Simulation summary

crystal & case & theory & N$_{α}$ − N$_{β}$ at R = 1 Å & N$_{α}$ − N$_{β}$ at R = 1.1 Å & N$_{α}$ − N$_{β}$ at R = 1.2 Å & N$_{α}$ − N$_{β}$ at R = 1.3 Å & N$_{α}$ − N$_{β}$ at R = 1.4 Å & N$_{α}$ − N$_{β}$ at R = 1.5 Å \\
\hline
neutral Be atom interacting with a neutral I atom in vacuum & lowest-energy state found, separate α and β spatial orbitals & scalar-relativistic r2SCAN & 1 & 1 & 1 & 1 & 1 & 1 \\